DFT results

We ran GLLB-SC on InO (I4/mmm, No. 139) (at 8 GPa) and found that its calculated Eg (direct) is 2.219 eV.
We ran EAM (force field) on TiFe4Pd (F-43m, No. 216) (remark: without LO-TO splitting) and found that its maximum zone-center phonon frequency (no LO-TO splitting) is 441 cm^-1.
We ran WC on Ga4PAs2Sb (I-42m) and found that its calculated energy band gap is 0.39 eV.
When HfNi4Cu (F-43m, No. 216) is calculated with PBEsol (remark: without LO-TO splitting), the maximum zone-center phonon frequency (no LO-TO splitting) is 418 cm^-1.
When HfTiSe4 (P2/m, No. 10) (under biaxial strain of +2% in the (100) plane) is calculated with rVV10 (remark: without LO-TO splitting), the maximum zone-center phonon frequency (no LO-TO splitting) is 241 cm^-1.
We ran r2SCAN on LuTaN2O (Pmc21, No. 26) (fixed LaTaN2O cell) and found that its frequency of the lowest Γ-point optical mode (negative values denote imaginary frequencies) is 59.84 cm^-1.
We ran HSE06 on La2AgAu (R3m, No. 160) and found that its volume is 31.1 Å^3/atom.
We ran optPBE-vdW on SrAgZnGe2 (I-4m2, No. 119) and found that its volume is 21.8 Å^3/atom.
We ran SevenNet-l3i5 (machine-learned potential) on SrZrO2Te (P4mm, No. 99) and found that its volume is 22.2 Å^3/atom.
When Cd2Zn2SeTe3 (P-4m2) is calculated with PBEsol, the calculated energy band gap is 0.70 eV.
When CaHgI2 (R-3m) (+4.5% biaxial strain in the (11-20) plane, other dimensions held) is calculated with rev-vdW-DF2, the calculated Eg (direct) is 3.477 eV.
When NbNi2Mg (P4/mmm, No. 123) (fixed NbNi2In cell) is calculated with vdW-DF-cx, the density of states within about 0.2 eV of the Fermi energy is 0.671 states/eV per atom and the average Fermi velocity is 3.335 10⁵ m/s.